Computed values

Compound	Case	Method	Remark	IR intensity gained per cell (single-line equivalent at equal height) [km/mol]
β-Si3N4(10-10) with 4.5 NH2 and 4.5 NH per nm²	gain peak (mostly the N-H stretch of weakly hydrogen-bonded NH bonded to two Si; the 3rd highest in wavenumber of 3 such) in the infrared difference spectrum (after less before, reacting groups only, field normal to the surface, 20 cm-1 line width) of the step N-H* + HfCl4 → N-HfCl3* + HCl, 1.3 nm² cell	r2SCAN+rVV10	not checked against measurements; the product may have lower forms	40
α-cristobalite SiO2(101) with 4.9 single silanols per nm²	gain peak (mostly the antisymmetric deformation of CH3 bonded to N; the lower in wavenumber of 2 such) in the infrared difference spectrum (after less before, reacting groups only, field normal to the surface, 20 cm-1 line width) of the step O-H* + Mo(NMe2)4 → O-Mo(NMe2)3* + HNMe2, 1.6 nm² cell	r2SCAN+rVV10	not checked against measurements; the product may have lower forms	14
OH-terminated α-Al₂O₃(0001) with 15.3 bridging OH nm⁻²	gain peak (mostly the O-H stretch of OH bonded to two Al) in the infrared difference spectrum (after less before, reacting groups only, field normal to the surface, 20 cm-1 line width) of the step O-H* + RuCp2 → O-Ru(C5H5)* + CpH, 1.4 nm² surface cell	r2SCAN+rVV10	not checked against measurements; the product may have lower forms	1.2
H-passivated 4H-SiC(0001) with one H per top-layer Si atom	gain peak (mostly the rock of CH3 bonded to N; the 2nd highest in wavenumber of 3 such) in the infrared difference spectrum (after less before, reacting groups only, field normal to the surface, 20 cm-1 line width) of the step Si-H* + Hf(NMe2)4 → Si-Hf(NMe2)3* + HNMe2, 1.0 nm² surface cell	r2SCAN+rVV10	not checked against measurements; the product may have lower forms	8.7